Calculated properties

With PET-OMat-S (machine-learned potential), we obtain for La₉Ru₂Sn₃ (P3̄m1) a stiffness matrix element C44 of 20.64 GPa, a ν (Hill average) of 0.274, a polycrystalline P-wave velocity of 3.127 km/s, a transverse sound velocity vt of the polycrystalline aggregate of 1.745 km/s and a Debye temperature ΘD from the average sound velocity of 181.4 K.
With DFT-LDA, we obtain for MoSeTe (P3̄m1) (remark: doubtful: it includes the strain energy of another functional's geometry) a total-energy difference E − E_P1 of -43.96 meV/atom.
With DFT (PBEsol), we obtain for MgHg4Zn2Te7 (Imm2) a ΔEf of -0.30 eV per atom.
Calculations on Sr₅LaN₄ (C2/m) (-0.5% equibiaxial strain in (100)) with OFR2 (remark: doubtful: the average over energy may be far from the value at the Fermi level itself, and can even change the other way) yield an electronic density of states near the Fermi level (within about 0.2 eV) of 0.332 states/eV per atom.
Calculations on MgCdHg4S6 (Cm) (-1.6% uniaxial strain along [100]) with DFT (PBEsol) yield a volume per atom of 24.8 Å^3/atom.
Calculations on CuMgSe₂ (Cmc2₁) with PET-OMat-S (machine-learned potential) yield a lowest zone-center optical phonon frequency (negative if imaginary) of 43.24 cm^-1.
With r2SCAN meta-GGA, we obtain for GaSc₂N₃ (Cmcm) (+1.5% equibiaxial strain in (100)) a cell parameter a of 3.497 Å, a cell length b of 19.29 Å, a c-axis length of 4.570 Å, a volumetric mass density of 4.346 g cm⁻³, a mean nearest-neighbour (NN) spacing of 2.034 Å and a shortest Ga–neighbor distance in the first coordination shell of 1.931 Å.
Calculations on MoRh₂ (I4/mmm) with MACE-MPA-0 (machine-learned potential) (remark: without LO-TO splitting) yield a maximum zone-center phonon frequency (no LO-TO splitting) of 224 cm^-1.
With G0W0+BSE, we obtain for BaAuAlF₆ (P312) (at p = 1.5 GPa) a lowest direct exciton binding energy of 2.774 eV and a RI at 589 nm (incl. excitons) of 1.506.
With DFT (PBEsol), we obtain for LaScAl₂O₆ (R32) a lowest zone-center optical phonon frequency (negative if imaginary) of -203.3 cm^-1, a one-third of the trace of the high-frequency dielectric tensor of 4.728, a directionally averaged long-wavelength refractive index of 2.175 and a birefringence (ne − no) of -0.044.
Calculations on CsPdO₆Br (P312) (+1.5% equibiaxial strain in (112̄0)) with r2SCAN meta-GGA yield a theoretical direct band gap of 1.786 eV.
Calculations on HfFeGa₂ (Cmcm) with DFT (PBEsol) yield a lowest zone-center optical phonon frequency (negative if imaginary) of -83.35 cm^-1.
Calculations on CsRbCa2Sb2 (P4mm) with r2SCAN meta-GGA (remark: doubtful) yield a me* of 0.65 m_0.
With r2SCAN meta-GGA, we obtain for RuCu₂O₂F₄ (C2/m) a hole conductivity effective mass (directional harmonic mean) of 2.282 m_0 and a 50th-percentile optical transition energy of 1.216 eV.
Calculations on Ta₄TiFe (C2/m) with SevenNet-0 (machine-learned potential) yield a volume per atom of 16.7 Å^3/atom.
Calculations on CoPd₄Ni₂Cu (P4mm) (+2% equibiaxial strain in (001)) with DFT (PBEsol) (remark: doubtful: the k-mesh, or the interpolation on it, may be too coarse) yield a total magnetic moment per atom of 0.58 μB per atom.
With BLYP, we obtain for Y₂AuZn (Fm3̄m) a bulk modulus K of 68 GPa.
Calculations on Cu₃AgZn (C2/c) with DFT (PBEsol) yield an electronic density of states near the Fermi level (within about 0.2 eV) of 0.278 states/eV per atom, a Voigt–Reuss–Hill shear modulus of 41.10 GPa, an E_Hill of 112.6 GPa, a ν (Hill average) of 0.369, a polycrystalline P-wave velocity of 4.593 km/s and a transverse sound velocity vt of the polycrystalline aggregate of 2.090 km/s.
Calculations on Ba₄BiO₆ (R3̄c) (-2.4% equibiaxial strain in (101̄0)) with optPBE-vdW yield an electronic density of states near the Fermi level (within about 0.4 eV) of 0.236 states/eV per atom.
Calculations on Au₃InBi (P3m1) (+2% equibiaxial strain in (0001)) with r2SCAN meta-GGA yield a volume per atom of 23.5 Å^3/atom.
With PET-OMat-S (machine-learned potential), we obtain for Y₂Hf₃N₄ (P3̄m1) a lowest zone-center optical phonon frequency (negative if imaginary) of 62.03 cm^-1.
With DFT (PBEsol), we obtain for C₅H₁₀N₂S₂ (C2/c) a theoretical electronic band gap of 3.31 eV.
Calculations on LiCuZnHfS₄ (P222) (uniaxially strained by -2% along [010]) with AM05 yield a theoretical electronic band gap of 1.34 eV.
With HSE06 hybrid DFT, we obtain for Mo₃Ru₄Ti (I4/mmm) a volume per atom of 14.5 Å^3/atom.